Task: estimate the MACE-MPA-0 (machine-learned potential) result for NbSe12Y6 (space group R-3, No. 148).
Answer: lowest zone-center optical phonon frequency (negative if imaginary) -57.70 cm^-1

Task: estimate the DFT (PBEsol) result for In2NOSc6 (space group P4/mmm, No. 123).
Answer: lowest zone-center optical phonon frequency (negative if imaginary) 109.8 cm^-1